Calculated properties

At the PBEsol on HSE06 geometries level, F on O's site next to N on O's site in alpha-Al2O3 (space group R-3c) (charge -1, spin 1/2, about C1 symmetry, nucleus: O with 4 Al at 1.82 to 2.11 Å, 2.11 Å from the atom with the most spin) (remark: this charge is never the stable one) shows an isotropic ¹⁷O hyperfine coupling a of -84.0 MHz, an axial ¹⁷O hyperfine coupling b (A∥ = a + 2b) of -3.96 MHz, a quadrupole coupling eQVzz/h of ¹⁷O of 2.11 MHz and a net spin on the atom (in its Voronoi cell) of 0.040 electrons.
According to DD-PBE0 on HSE06 geometries, the Nb–S complex (Nb_Hf–S_O) in monoclinic HfO2 (space group P2_1/c) (charge 0, spin 1/2, on the O site with 3 Hf at a mean 2.08 Å, about C1 symmetry, nucleus: O with 2 Hf at 2.07 to 2.08 Å and 1 Nb at 2.09 Å, 2.09 Å from the atom with the most spin) has an isotropic ¹⁷O hyperfine coupling a of 2.40 MHz, an axial ¹⁷O hyperfine coupling b (A∥ = a + 2b) of -4.21 MHz and a net spin on the atom (in its Voronoi cell) of 0.038 electrons.
According to r2SCAN on HSE06 geometries, Rh at the Zr position (Rh_Zr) in monoclinic O2Zr (space group P2_1/c) (charge +1, spin 1, about C1 symmetry, nucleus: O with 1 Rh at 2.14 Å and 3 Zr at 2.17 to 2.45 Å, 2.14 Å from the atom with the most spin) (remark: in a test radical the isotropic part was over 25% off the all-electron value) has an isotropic ¹⁷O hyperfine coupling a of -3.21 MHz and an axial ¹⁷O hyperfine coupling b (A∥ = a + 2b) of -3.59 MHz.
At the PBEsol on HSE06 geometries level, the Sc–Ta complex (Sc_Hf–Ta_Hf) in ordered Hf0.5Zr0.5O2 (space group Pc) (polar orthorhombic phase, Hf and Zr in alternate (001) planes, charge -1, spin 1/2, about C1 symmetry, nucleus: O with 1 Ta at 2.05 Å, 1 Zr at 2.13 Å and 1 Hf at 2.15 Å, 2.05 Å from the atom with the most spin) shows an isotropic ¹⁷O hyperfine coupling a of 4.16 MHz, an axial ¹⁷O hyperfine coupling b (A∥ = a + 2b) of -2.57 MHz, a quadrupole coupling eQVzz/h of ¹⁷O of 2.22 MHz and a net spin on the atom (in its Voronoi cell) of 0.036 electrons.
According to DD-PBE0 on HSE06 geometries, the S–Sn complex (S_O–Sn_Si) in α-quartz O2Si (space group P3_221) (charge +1, spin 1/2, about C1 symmetry, nucleus: O with 2 Si at 1.62 Å, 3.3 Å from the atom with the most spin) has an isotropic ¹⁷O hyperfine coupling a of -6.15 MHz, an axial ¹⁷O hyperfine coupling b (A∥ = a + 2b) of -1.79 MHz, a quadrupole coupling eQVzz/h of ¹⁷O of -5.30 MHz and a net spin on the atom (in its Voronoi cell) of 0.013 electrons.
According to PBEsol on HSE06 geometries, Hg at the Ge position (Hg_Ge) in rutile GeO2 (charge 0, spin 1, about D2h symmetry, nucleus: O with 3 Ge at 1.87 to 1.91 Å, 4.45 Å from the atom with the most spin, mean of 8 alike) has an isotropic ¹⁷O hyperfine coupling a of -1.15 MHz, an axial ¹⁷O hyperfine coupling b (A∥ = a + 2b) of -1.63 MHz, a quadrupole coupling eQVzz/h of ¹⁷O of 7.68 MHz and a net spin on the atom (in its Voronoi cell) of 0.018 electrons.
According to DD-PBE0 on HSE06 geometries, Na at the Mg position (Na_Mg) in MgO (charge 0, spin 1/2, about Cs symmetry, nucleus: O with 6 Mg at 2.09 to 2.13 Å, 2.9 Å from the atom with the most spin, mean of 2 alike) (remark: HSE06, which gave the structure, may spread the hole too far; its structure isn't quite that of the measured centre) has an isotropic ¹⁷O hyperfine coupling a of -2.74 MHz, an axial ¹⁷O hyperfine coupling b (A∥ = a + 2b) of -6.53 MHz, a quadrupole coupling eQVzz/h of ¹⁷O of -0.89 MHz and a net spin on the atom (in its Voronoi cell) of 0.036 electrons.
At the HSE06 level, the La–vacancy complex (La_Hf–V_O) in HfO4Si (space group I4_1/amd) (charge 0, spin 1/2, about Cs symmetry, nucleus: O with 1 Si at 1.64 Å and 2 Hf at 2.11 to 2.32 Å, 3.29 Å from the atom with the most spin, mean of 2 alike) (remark: this charge is never the stable one) shows an isotropic ¹⁷O hyperfine coupling a of -4.72 MHz, an axial ¹⁷O hyperfine coupling b (A∥ = a + 2b) of -1.82 MHz, a net spin on the atom (in its Voronoi cell) of 0.021 electrons, a net s spin on the atom (in its PAW sphere) of 0.001 electrons and a net p spin on the atom (in its PAW sphere) of 0.007 electrons.
According to PBEsol on HSE06 geometries, Ru at the In position (Ru_In) in bixbyite In2O3 (space group Ia-3) (charge +1, spin 1, on the In site with 6 O at a mean 2.18 Å, about Ci symmetry, nucleus: O with 1 Ru at 2.05 Å and 3 In at 2.19 to 2.25 Å, 2.05 Å from the atom with the most spin, mean of 2 alike) has an isotropic ¹⁷O hyperfine coupling a of -0.04 MHz, an axial ¹⁷O hyperfine coupling b (A∥ = a + 2b) of -2.86 MHz, a quadrupole coupling eQVzz/h of ¹⁷O of -2.94 MHz and a net spin on the atom (in its Voronoi cell) of 0.033 electrons.